Simulation summary

rev-vdW-DF2 predicts that the Ni_In defect in phi-AgIn2 (substituted fraction x = 1/16) (remark: doubtful: it includes the strain energy of another functional's geometry) has a substitution energy E_sub of 0.75 eV.

DFT (PBEsol) gives the Cu_i[0] defect in Cd7HgS7Se (space group R3m) (48 atoms per supercell, pure elements as reference) (remark: doubtful) an energy of formation of 1.36 eV.